Calculated properties

Compound  Case  Functional  Remark  Lowest-energy charge state over the entire SnO bandgap [e]
V_O near the amorphous-Al₂O₃/SnO(001) interface  z = 2.7 Å into SnO, with z = 0 at interface 1  HISS  one site in one model; shallow levels aren't counted; includes a wider rearrangement of the stack; a lower state of another sort isn't counted  2